DFT results

## hydroxylated (101) surface of α-cristobalite SiO$_2$, 4.9 OH nm⁻², all single silanols, reaction O-AlEt2* + O3 → O-AlEt(CH2CH2-OOOH)* (oxidant's insertion; following O-H* + AlEt3 → O-AlEt2* + C2H6; the grafted Al is bonded to one O and one OH of the surface), A = 1.63 nm² per surface cell
transition-state theory on r²SCAN+rVV10 results
remark: not checked against measurements; a higher saddle may lie on the way; a lower path may exist; a spin crossing wasn't calculated; a structure isn't fully relaxed; an electron probably moves on adsorption; its electronic state is in doubt; one determinant describes ozone poorly; the surface has already gained unpaired spins
base-10 logarithm of the rate constant (s⁻¹) at 100 °C, with the adsorbed state as the initial state: -0.5
base-10 logarithm of the rate constant (s⁻¹) at 200 °C, with the adsorbed state as the initial state: 2.0
base-10 logarithm of the rate constant (s⁻¹) at 300 °C, with the adsorbed state as the initial state: 3.6
base-10 logarithm of the rate constant (s⁻¹) at 400 °C, with the adsorbed state as the initial state: 4.8

## Si(110) surface with each topmost Si atom bonded to one H atom, etch step (*Si)(*SiH)2SiF + HF(g) + H2O(g) → (*Si)(*SiH)SiF2 + *SiH2 + H2O(g) (HF breaking the Si-Si chain bond, with H2O as the proton's relay), simulation cell of 1.25 nm²
transition-state theory on rev-vdW-DF2//r²SCAN+rVV10 results
remark: r2SCAN+rVV10 missed its lab check on barriers; a lower path may exist
log10 of the forward rate constant (s⁻¹) at 25 °C, starting from the adsorbed reactant: -16.2
log10 of the forward rate constant (s⁻¹) at 250 °C, starting from the adsorbed reactant: -4.5
log10 of the forward rate constant (s⁻¹) at 600 °C, starting from the adsorbed reactant: 1.7